DFT results

## ThCuGeP (space group P4/nmm)
r2SCAN meta-GGA results
volume per atom: 19 Å³/atom